Computed values

trigonal AlAsGaN (space group P3m1), (11-20) surface, film thickness 7.1 Å by PBE (remark: doubtful: it includes the strain energy of another functional's geometry) => surface energy σ 0.21 J m⁻²
rhombohedral Ga3In2P5 (space group R3m), (11-20) surface, film thickness 5.9 Å by LDA (remark: doubtful: it includes the strain energy of another functional's geometry) => surface energy σ 0.90 J m⁻²
rhombohedral Al2As5In3 (space group R3m), (11-20) surface, film thickness 8.4 Å by r2SCAN+rVV10 (remark: doubtful: it includes the strain energy of another functional's geometry) => surface energy σ 0.73 J m⁻²
CuAl2-type chromium diantimonide, (101) surface, film thickness 4.3 Å by LDA (remark: doubtful: it includes the strain energy of another functional's geometry) => surface energy σ 0.96 J m⁻²
trigonal Al2N3Y (space group P-3m1), (10-10) surface, film thickness 13.4 Å by SevenNet-l3i5 (machine-learned potential) => surface energy σ 1.45 J m⁻²
trigonal AlAsB2P2 (space group P3m1), (11-20) surface, film thickness 3.5 Å by PET-OMat-S (machine-learned potential) => surface energy σ 0.66 J m⁻²
orthorhombic MoNbW (space group Fmm2), (010) surface, film thickness 6.7 Å by PBE (remark: doubtful: it includes the strain energy of another functional's geometry) => surface energy σ 2.90 J m⁻²
NiAs-type chromium monoantimonide (space group P63/mmc), (10-10) surface, film thickness 10.3 Å by LDA (remark: doubtful: it includes the strain energy of another functional's geometry) => surface energy σ 1.27 J m⁻²
umangite (Cu3Se2), (100) surface, film thickness 9.4 Å by vdW-DF2 (remark: doubtful: it includes the strain energy of another functional's geometry) => surface energy σ 0.79 J m⁻²
MgO (space group Fm-3m), (110) surface, 13.4 Å film by LAK (remark: doubtful: it includes the strain energy of another functional's geometry) => surface energy σ 2.47 J m⁻² [observed: MgO (Fm-3m): mean surface energy = 1 J/m² (298 K, in vacuum)]
orthorhombic Bi2Ga3P (space group Imm2), (100) surface, film thickness 8.5 Å by PET-OMAD-S (machine-learned potential) => surface energy σ 0.41 J m⁻²
C54 titanium disilicide, (001) surface, film thickness 6.4 Å by PBE+rVV10L (remark: doubtful: it includes the strain energy of another functional's geometry) => surface energy σ 2.19 J m⁻²
rhombohedral As2MgSn (space group R3m), (11-20) surface, film thickness 6.5 Å by RPBE => surface energy σ 0.46 J m⁻²
rhombohedral Al3In2Sb5 (space group R3m), (11-20) surface, film thickness 4.5 Å by MACE-MPA-0 (machine-learned potential) => surface energy σ 0.39 J m⁻²
cubic AlLuNiRe (space group F-43m), (110) surface, film thickness 6.7 Å by MACE-MPA-0 (machine-learned potential) => surface energy σ 1.52 J m⁻²
monoclinic Cu2IN (space group C2), (100) surface, film thickness 7.0 Å by PBEsol => surface energy σ 0.41 J m⁻²
orthorhombic BC5Li (space group Amm2), (010) surface, film thickness 3.8 Å by PBE => surface energy σ 3.50 J m⁻²
calcium dicarbide-I (space group I4/mmm), (110) surface, film thickness 8.1 Å by PBEsol => surface energy σ 0.43 J m⁻²
rhombohedral elemental antimony, (11-20) surface, film thickness 4.4 Å by PBE => surface energy σ 0.24 J m⁻²
cubic ThS (thorium monosulphide) (space group Fm-3m), (110) surface, film thickness 8.0 Å by r2SCAN => surface energy σ 1.36 J m⁻²
ferroelectric orthorhombic hafnium dioxide, (100) surface, film thickness 7.9 Å by SevenNet-l3i5+D3(BJ) (machine-learned potential) => surface energy σ 1.51 J m⁻²
monoclinic Al2As5GaIn2 (space group Cm), (010) surface, film thickness 8.4 Å by PET-MAD-S 1.6 (machine-learned potential) => surface energy σ 0.67 J m⁻²
monoclinic AlAs3In4P2 (space group C2), (100) surface, film thickness 4.7 Å by PET-OMAD-S (machine-learned potential) => surface energy σ 0.91 J m⁻²
layered hexagonal aluminium nitride, (0001) surface, film thickness 6.3 Å by PBE => surface energy σ 0.78 J m⁻²